According to r2SCAN, a Ga atom (neighbours O at 1.82, 1.85, 1.86 and 1.93 Å; nearest metal Zn at 2.88 Å; 4.16 Å from the defect) at an O vacancy (charge +1; the missing O was bonded to 2 In and 1 Ga; nearest metals Ga at 1.9 Å, In at 2.1 Å, In at 3.0 Å, Ga at 3.7 Å and Ga at 3.7 Å) in InGaZnO4 in the amorphous phase (remark: a learned potential made the glass; it may ionize in a larger cell; this form is never the stable one in HSE06) has a local s spin magnetization inside the PAW sphere of 0.008 electrons, a spin-up minus spin-down p occupancy of the atom's PAW sphere of 0.006 electrons and an on-site d spin population (PAW sphere) of 0.001 electrons.